Computed values

crystal & system & theory & remark & result \\
\hline
(001)-oriented silicon substrate with a clean 2×1 germanium cap three atomic layers thick & reaction Si2H6(g) → SiH3* + SiH3* (dissociative adsorption; the two halves go to the two atoms of one dimer) at whichever two nearby dimer atoms give the lowest path (bare Ge and bare Ge), periodic surface cell, 2.36 nm² & transition-state theory on HSE06-D3(BJ)//r2SCAN+rVV10 & r2SCAN+rVV10 missed its lab check on barriers & log10 k_ads→TS (k in s⁻¹) at 800 °C 7.3; log10 k_ads→TS (k in s⁻¹) at 1000 °C 8.1 \\
clean Si(001)-2×1 with rebonded SB steps & reaction SiHCl3(g) → SiCl3* + H* (dissociative adsorption) at two neighbouring rebonded atoms at a step's foot (bare Si and bare Si), 4.73 nm² cell & transition-state theory on HSE06-D3(BJ)//r2SCAN+rVV10 & r2SCAN+rVV10 missed its lab check on barriers; a structure isn't fully relaxed; the steps were kept buckled, though a level form with spins is lower in some methods & log10 k_ads→TS (k in s⁻¹) at 1000 °C 11.7 \\
α-cristobalite SiO2(101) terminated by 4.9 non-geminal single silanol groups per nm² & reaction O-SiH3* + NH3 → O-SiH2(NH2)* + H2 (co-reactant's ligand exchange; following O-H* + SiH3(NiPr2) → O-SiH3* + HNiPr2; the grafted Si is bonded to one O of the surface), periodic surface cell, 1.63 nm² & transition-state theory on ωB97M-V//r2SCAN+rVV10 with a CCSD(T) cluster correction & r2SCAN+rVV10 missed its lab check on barriers; a higher saddle may lie on the way & log10 k_ads→TS (k in s⁻¹) at 300 °C -2.4; log10 k_ads→TS (k in s⁻¹) at 400 °C -0.6 \\